Simulation summary

| Compound | Symmetry | Method | Result |
|---|---|---|---|
| Gd₂WO₆ | P2₁2₁2₁, No. 19 | r2SCAN | unsigned on-site spin magnetic moment (Gd, w/ SOC) 6.83 Bohr magnetons |
| Hg₂UCl₅ | I4/mmm, No. 139 | r2SCAN+rVV10 | unsigned on-site spin magnetic moment (U, w/ SOC) 1.44 Bohr magnetons; total spin magnetic moment with spin-orbit coupling 1.50 μB per formula unit |